Simulation summary

[HSE06 hybrid DFT] 4H-SiC [P63mc], Pd on Si's site, 4H polytype, charge -1, spin 3/2, on the hexagonal site of Si, about C3v symmetry, nucleus: C with 4 Si at 1.87 to 1.90 Å, 4.79 Å from the atom with the most spin, mean of 3 alike: carbon-13 contact hyperfine coupling = 3.93 MHz, anisotropic ¹³C HFC A_aniso (A∥ = A_iso + 2A_aniso) = 0.67 MHz, Voronoi atomic spin population ρ = 0.017 electrons, integrated s spin density inside the atomic PAW sphere = 0.002 electrons, atomic p spin population ρp (PAW sphere) = 0.009 electrons